First-principles data

rhombohedral PtCoOSe (R3m, No. 160), (0001)-plane biaxial strain: +0.8% by PET-OMat-S (machine-learned potential) → energy relative to the unstrained cell 1.000 meV/atom, mean in-plane stress, positive in tension 1.292 GPa
tetragonal ordered CsSn₀.₅Ge₀.₅I₃ (P4/m, No. 83), [001] axis strained uniaxially by -1% by PBE (remark: doubtful) → energy relative to the unstrained cell 0.453 meV/atom
tetragonal ordered HfSn₀.₂₅Ge₀.₂₅Si₀.₅O₄ (P-4m2, No. 115), [001] axis strained uniaxially by -0.8% by MACE-MPA-0 (machine-learned potential) → energy relative to the unstrained cell 0.783 meV/atom, uniaxial stress, positive in tension -2.670 GPa
cubic In (I-43d, No. 220), (001)-plane biaxial strain: -1% by PBEsol → energy relative to the unstrained cell 1.362 meV/atom, mean in-plane stress, positive in tension -0.573 GPa
tetragonal K₃ZnH₅ (I4/mcm, No. 140), (100)-plane biaxial strain: +0.75% by PBEsol → energy relative to the unstrained cell -0.084 meV/atom, mean in-plane stress, positive in tension 0.292 GPa
trigonal K₂BaMgP₂O₈ (P-3m1, No. 164), (0001)-plane biaxial strain: -1% by PBEsol → energy relative to the unstrained cell 2.118 meV/atom, mean in-plane stress, positive in tension -2.252 GPa
monoclinic Hf₃NbN₄ (C2/m, No. 12), (010)-plane biaxial strain: +2.4% by PBEsol (remark: doubtful) → energy relative to the unstrained cell 21.14 meV/atom
SbVC₂, freestanding sheet, under an in-plane biaxial strain of +2.4% by optB88-vdW → energy relative to the unstrained cell 18.06 meV/atom, mean in-plane stress, positive in tension 4.797 N/m